Simulation summary

Task: estimate the r2SCAN+rVV10 result for Li2CaNpCl8 [P-1].
Answer: Li–Cl nearest-neighbor distance 2.32 Å, Np–Cl nearest-neighbor distance 2.57 Å and Ca–Cl nearest-neighbor distance 2.67 Å

Q: What does r2SCAN+rVV10 give for Rb3ZnCl5 [I4/mcm]?
A: The Zn–Cl nearest-neighbor distance is 2.25 Å and the Rb–Cl nearest-neighbor distance is 3.21 Å.

Q: What does r²SCAN give for hexagonal LuNiPb [No. 189]?
A: The Ni–Pb nearest-neighbor distance is 2.73 Å and the Lu–Ni nearest-neighbor distance is 2.94 Å.

Q: What does r2SCAN+rVV10 give for rhombohedral Ag4Sn3Te8 [No. 166]?
A: The Ag–Te nearest-neighbor distance is 2.70 Å, the minimum Ag–Ag interatomic distance is 2.74 Å and the Sn–Te nearest-neighbor distance is 2.96 Å.

Q: What does r²SCAN give for PrOs4B4 [P42/n]?
A: The minimum B–B interatomic distance is 1.78 Å, the Os–B nearest-neighbor distance is 2.13 Å and the Pr–B nearest-neighbor distance is 2.93 Å.

Task: estimate the r²SCAN result for orthorhombic Hf6CoRu5 [No. 71].
Answer: Hf–Co nearest-neighbor distance 2.78 Å and Hf–Ru nearest-neighbor distance 2.79 Å

Q: What does r2SCAN+rVV10 give for CuAu2F8 [P-1]?
A: The Cu–F nearest-neighbor distance is 1.87 Å and the Au–F nearest-neighbor distance is 1.91 Å.

Task: estimate the r²SCAN result for Na2SrV4O12 [P4/nbm].
Answer: V–O nearest-neighbor distance 1.65 Å, Na–O nearest-neighbor distance 2.39 Å and Sr–O nearest-neighbor distance 2.57 Å

Task: estimate the r²SCAN result for tetragonal Ni9RhPt2 [No. 123].
Answer: minimum Ni–Ni interatomic distance 2.53 Å, Ni–Rh nearest-neighbor distance 2.53 Å and Ni–Pt nearest-neighbor distance 2.55 Å

Q: What does r²SCAN give for orthorhombic BaPd3In2 [No. 63]?
A: The Pd–In nearest-neighbor distance is 2.70 Å, the minimum Pd–Pd interatomic distance is 2.75 Å and the Ba–Pd nearest-neighbor distance is 3.35 Å.

Task: estimate the r²SCAN result for triclinic V2Se3 [No. 2].
Answer: V–Se nearest-neighbor distance 2.43 Å

Q: What does r²SCAN give for Cu3In [I4/mmm]?
A: The minimum Cu–Cu interatomic distance is 2.67 Å and the Cu–In nearest-neighbor distance is 2.67 Å.

Q: What does r2SCAN+rVV10 give for rhombohedral PtTe [No. 166]?
A: The Pt–Te nearest-neighbor distance is 2.60 Å.

Task: estimate the r²SCAN result for hexagonal ZrNi2Al3 [No. 191].
Answer: Ni–Al nearest-neighbor distance 2.44 Å and Zr–Ni nearest-neighbor distance 2.94 Å

Q: What does r2SCAN+rVV10 give for tetragonal BaCdSbCl [No. 129]?
A: The Cd–Sb nearest-neighbor distance is 2.97 Å and the Ba–Cl nearest-neighbor distance is 3.07 Å.

Q: What does r²SCAN give for Mg8InAl2 [Imm2]?
A: The Mg–Al nearest-neighbor distance is 2.84 Å and the Mg–In nearest-neighbor distance is 2.97 Å.

Q: What does r2SCAN+rVV10 give for C16H10BrF3N2O [P-1]?
A: The C–H nearest-neighbor distance is 1.08 Å, the C–N nearest-neighbor distance is 1.15 Å, the C–O nearest-neighbor distance is 1.22 Å, the C–F nearest-neighbor distance is 1.34 Å, the minimum C–C interatomic distance is 1.38 Å and the C–Br nearest-neighbor distance is 1.89 Å.

Q: What does r2SCAN+rVV10 give for monoclinic K3PuSe4 [No. 13]?
A: The Pu–Se nearest-neighbor distance is 2.71 Å and the K–Se nearest-neighbor distance is 3.15 Å.

Q: What does r²SCAN give for Ti5Mn4Co [P4/mmm]?
A: The Ti–Mn nearest-neighbor distance is 2.57 Å and the Ti–Co nearest-neighbor distance is 2.60 Å.

Q: What does r2SCAN+U+rVV10 give for trigonal TlNiInBr6 [No. 149]?
A: The Ni–Br nearest-neighbor distance is 2.57 Å, the In–Br nearest-neighbor distance is 2.68 Å and the Tl–Br nearest-neighbor distance is 3.25 Å.

Task: estimate the r²SCAN result for Ba3PbHf2O9 [P-3m1].
Answer: Hf–O nearest-neighbor distance 2.07 Å, Pb–O nearest-neighbor distance 2.16 Å and Ba–O nearest-neighbor distance 2.97 Å

Q: What does r2SCAN+rVV10 give for monoclinic K2NaLaBr6 [No. 14]?
A: The Na–Br nearest-neighbor distance is 2.91 Å, the La–Br nearest-neighbor distance is 2.93 Å and the K–Br nearest-neighbor distance is 3.25 Å.

Q: What does r2SCAN+rVV10 give for orthorhombic C4H24B2MgN4 [No. 18]?
A: The N–H nearest-neighbor distance is 1.02 Å, the H–C nearest-neighbor distance is 1.09 Å, the H–B nearest-neighbor distance is 1.21 Å and the H–Mg nearest-neighbor distance is 2.02 Å.

Q: What does r²SCAN give for orthorhombic Y5Zr [No. 38]?
A: The minimum Y–Y interatomic distance is 3.46 Å and the Y–Zr nearest-neighbor distance is 3.47 Å.

Q: What does r2SCAN+U+rVV10 give for trigonal KNpVCl6 [No. 163]?
A: The V–Cl nearest-neighbor distance is 2.50 Å, the Np–Cl nearest-neighbor distance is 2.74 Å and the K–Cl nearest-neighbor distance is 3.07 Å.

Task: estimate the r²SCAN result for orthorhombic Ag2Nb3TeSe6 [No. 38].
Answer: Nb–Se nearest-neighbor distance 2.58 Å, Ag–Se nearest-neighbor distance 2.70 Å and Te–Se nearest-neighbor distance 2.75 Å

Q: What does r²SCAN give for Ba2RhAg2 [C2/m]?
A: The Rh–Ag nearest-neighbor distance is 2.73 Å and the Ba–Rh nearest-neighbor distance is 3.08 Å.

Task: estimate the r2SCAN+rVV10 result for rhombohedral Sn8Te4Se3S [No. 166].
Answer: Sn–S nearest-neighbor distance 2.95 Å, Sn–Se nearest-neighbor distance 3.00 Å and Sn–Te nearest-neighbor distance 3.13 Å

Task: estimate the r²SCAN result for BaCa2MgCu [P4/mmm].
Answer: Mg–Cu nearest-neighbor distance 2.66 Å, Ca–Cu nearest-neighbor distance 2.84 Å and Ba–Ca nearest-neighbor distance 3.89 Å

Task: estimate the r²SCAN result for MnSb [Pmma].
Answer: Mn–Sb nearest-neighbor distance 2.67 Å and minimum Mn–Mn interatomic distance 2.73 Å

Q: What does r2SCAN+rVV10 give for RaS [Fm-3m]?
A: The Ra–S nearest-neighbor distance is 3.29 Å.

Task: estimate the r²SCAN result for monoclinic Nb4V2Ge3C3 [No. 15].
Answer: V–C nearest-neighbor distance 2.07 Å, Nb–C nearest-neighbor distance 2.18 Å and V–Ge nearest-neighbor distance 2.65 Å